First-principles data

According to RPBE, diffusion of the Al self-interstitial along the coincidence interface of Al-terminated θ-CuAl2(001) with TiN(001) (matched at 1:4 surface cells, rotated by 0°, TiN strained by 0.3% and 0.3%) (remark: the same calculation in r2SCAN missed its lab check; an idealized interface; the defect's lowest form includes an antisite, and might come apart) has a migration energy along [010] of 0.26 eV, a migration energy along [-100] of 0.26 eV, a lowest activation energy for migration along the boundary minus that in the bulk of -0.46 eV and a migration barrier in the easiest direction minus the bulk's, plus the segregation energy of -1.40 eV.

According to PBEsol on r2SCAN geometries, Ru migration by the vacancy mechanism in Ti2AlN in P63/mmc (on Al's site, paired with a vacancy of Al) (remark: not checked against measurements; activation energies built on it missed their lab check) has an Em in the (001) plane of 0.82 eV and a highest transition-state energy among the impurity hops, referenced to the ground-state impurity–vacancy complex of 0.81 eV.

According to r2SCAN meta-GGA, Ta migration by the vacancy mechanism in monoclinic ZrO2 in P21/c (path: the lowest for long-range travel along one line, on Zr's site, paired with a vacancy of Zr, charge -3) (remark: not checked against measurements) has a diffusion barrier of 3.26 eV.

According to RPBE on r2SCAN geometries, vacancy-assisted Si migration in Ru in P63/mmc (on Ru's site, paired with a vacancy of Ru) (remark: not checked against measurements) has an Em in the (001) plane of 1.60 eV, an upper bound on the migration barrier for three-dimensional diffusion of 1.61 eV, a highest transition-state energy among the impurity hops, referenced to the ground-state impurity–vacancy complex of 0.58 eV and a solute–vacancy binding enthalpy at 0 K (positive when the pair is bound) of 0.30 eV.

According to RPBE, a vacancy on the Al sublattice (V(Al)) in Al3Zr4 in P6/mmm (remark: the same calculation in r2SCAN missed its lab check on diffusion in compounds; a lower path may exist) has an Em along c of 6.18 eV and a c-axis diffusion activation energy Q, E_f + Em, stoichiometric composition at 300 °C of 8.09 eV.

At the RPBE level, the Ni adatom on the Si-terminated (011) surface of MnP-type NiSi (ideal cut, lowest-energy termination) (remark: the same calculation in r2SCAN missed its lab check on pure metals' adatoms) shows a migration energy along [100] of 0.80 eV, an activation energy for diffusion along [100] (formation + migration), stoichiometric crystal at 300 °C of 1.77 eV, an Em⊥, migration barrier perpendicular to the [100] direction of 0.59 eV and an Ea of diffusion ⊥ [100], formation energy included, stoichiometric crystal at 300 °C of 1.56 eV.

According to DFT (PBEsol), Mn hopping between interstitial positions in Si2N2O in Cmc21 (path: the lowest for long-range travel along one line, charge +2) (remark: not checked against measurements) has a diffusion barrier of 0.64 eV and a migration volume (positive if pressure raises the barrier) of 9.6 Å3.

At the DFT (PBEsol) level, the Ru vacancy on Al/Ru-terminated Os2Al3-type Ru2Al3(112) (ideal cut, lowest-energy termination) (remark: the same calculation in r2SCAN missed its lab check on pure metals' adatoms; this ideal face wouldn't be stable in equilibrium; uses lower magnetic states in which it wasn't relaxed) shows a migration energy along [-110] of 2.14 eV.